First-principles data

BaCeAs2 (P63/mmc)
functional: HSE
calculated band gap: 1.12 eV

Cu2NiYLu4 (#123)
functional: r²SCAN
remark: the magnetic order is undecided
highest magnetic moment on any atom: 0.20 Bohr magnetons
μ_0M: 0.04 T
magnitude of the spin polarisation P at the Fermi energy: 9 %
energy change from FM to the most stable non-FM ordering: 4 meV per magnetic atom

Pd4Tc2N (#156)
functional: r²SCAN
atomic volume: 13.3 Å³/atom

ScLiS2 (#166)
functional: HSE
formation energy from the elements: -1.97 eV per atom